Computed values

## Ge3Pb5 (Fmm2, no. 42)
r2SCAN meta-GGA results
N(E) within ~0.2 eV of E_F: 0.217 states/eV per atom

## Sc2MoS (R-3m)
DFT (PBEsol) results
N(E) within ~0.2 eV of E_F: 1.221 states/eV per atom
avg. Fermi velocity v_F: 2.202 10⁵ m/s
spin polarization near the Fermi level: -7.16 %
largest single-site spin moment (m_max): 0.355 μ_B

## VTiB6 (Cm, no. 8)
SOGGA results
N(E) within ~0.2 eV of E_F: 0.210 states/eV per atom

## MgAu2Gd (Fm-3m, no. 225)
TASK results
N(E) within ~0.2 eV of E_F: 0.514 states/eV per atom
avg. Fermi velocity v_F: 7.824 10⁵ m/s
spin polarization near the Fermi level: -2.87 %
largest single-site spin moment (m_max): 6.852 μ_B

## Cu2Pt3Mo (P4/mmm, no. 123), +1% biaxial strain in the (001) plane, other dimensions held
vdW-DF-C09 results
N(E) within ~0.2 eV of E_F: 0.625 states/eV per atom

## Ag5Y2Si2 (P4/mmm, no. 123)
r2SCAN+rVV10 results
N(E) within ~0.2 eV of E_F: 0.470 states/eV per atom

## bcc Sr
r2SCAN+rVV10 results
N(E) within ~0.2 eV of E_F: 1.526 states/eV per atom
avg. Fermi velocity v_F: 2.960 10⁵ m/s
G_Hill: 4.82 GPa
E_VRH: 12.64 GPa
polycrystalline Poisson's ratio ν (Hill average): 0.310
experimental value: Sr (Fm-3m): Young's modulus = 15.7 GPa; Sr (fcc, Fm-3m): Poisson's ratio = 0.28 (polycrystal, derived from measured elastic moduli); Sr (α (fcc), Fm-3m): shear modulus = 6.2 GPa

## GaRhZr (P-6m2, no. 187)
HISS results
N(E) within ~0.2 eV of E_F: 0.371 states/eV per atom
avg. Fermi velocity v_F: 5.979 10⁵ m/s
relative total energy (P-62m phase taken as zero): 121.0 meV per atom

## Al4Pt2Ir (C2/m, no. 12)
optB88-vdW results
N(E) within ~0.2 eV of E_F: 0.338 states/eV per atom

## Rh3Zr2Y2 (R-3m, no. 166), +1% biaxial strain in the (0001) plane
DFT (PBEsol) results
N(E) within ~0.2 eV of E_F: 0.672 states/eV per atom
energy difference ΔE with respect to the unstrained lattice: 1.539 meV per atom
avg. in-plane stress (+ = tension): 1.307 GPa

## In2Y2La2O (I4/mmm, no. 139), on the lattice of La2Sc2In2O
DFT (PBEsol) results
remark: doubtful: the average over energy may be far from the value at the Fermi level itself, and can even change the other way
N(E) within ~0.2 eV of E_F: 0.699 states/eV per atom

## Mn2V (Fd-3m, no. 227)
WC results
N(E) within ~0.2 eV of E_F: 1.770 states/eV per atom

## LaCoZn3 (Pm-3m), at 5 GPa
mTASK results
N(E) within ~0.2 eV of E_F: 0.507 states/eV per atom
spin polarization near the Fermi level: -13.99 %
largest single-site spin moment (m_max): 1.342 μ_B

## Ti5Si (P-62m), at 5 GPa
r2SCAN meta-GGA results
N(E) within ~0.2 eV of E_F: 0.984 states/eV per atom
H − H(R32): 49.94 meV per atom

## MoW4Nb (C2/m, no. 12)
r2SCAN meta-GGA results
N(E) within ~0.2 eV of E_F: 0.377 states/eV per atom
G_Hill: 140.5 GPa
E_VRH: 362.4 GPa
polycrystalline Poisson's ratio ν (Hill average): 0.290
isotropic aggregate V_P: 5.474 km/s
polycrystalline transverse sound velocity: 2.978 km/s

## Cu2HgPbS2Te2 (Fmm2), on the lattice of Cu2HgGeS2Te2
DFT (PBEsol) results
N(E) within ~0.2 eV of E_F: 0.210 states/eV per atom

## AlPtNb (P-62m, no. 189)
DFT (PBEsol) results
N(E) within ~0.2 eV of E_F: 0.700 states/eV per atom

## Co2Fe2Cr3 (Cm, no. 8)
EV93 results
N(E) within ~0.2 eV of E_F: 1.105 states/eV per atom
spin polarization near the Fermi level: -12.11 %
largest single-site spin moment (m_max): 2.298 μ_B

## Al3Te4 (C2/m, no. 12), on the lattice of Sc3Te4
rMS-RPBEl results
N(E) within ~0.2 eV of E_F: 0.213 states/eV per atom

## AuIrRh2Mg4 (R-3m, no. 166)
DFT-LDA results
N(E) within ~0.2 eV of E_F: 0.384 states/eV per atom

## NbLa4As2Te (P2/m, no. 10), on the lattice of La4SbAs2Te
HSE06 hybrid DFT results
remark: doubtful: the run may have ended in a false, metastable or unconverged electronic or spin state
N(E) within ~0.2 eV of E_F: 0.599 states/eV per atom
G_Hill: 21.92 GPa
E_VRH: 57.42 GPa

## FeTiGe (P63/mmc, no. 194)
PBEsol+SOC results
N(E) within ~0.2 eV of E_F: 0.879 states/eV per atom

## EuCo4P3 (P4/mmm)
LDA+U results
N(E) within ~0.2 eV of E_F: 0.483 states/eV per atom
spin polarization near the Fermi level: 10.11 %
largest single-site spin moment (m_max): 6.698 μ_B

## Ti2ZrSe2Te4 (P3m1), -0.8% biaxial strain in the (0001) plane
rVV10 results
N(E) within ~0.2 eV of E_F: 0.715 states/eV per atom
energy difference ΔE with respect to the unstrained lattice: 1.139 meV per atom
avg. in-plane stress (+ = tension): -0.739 GPa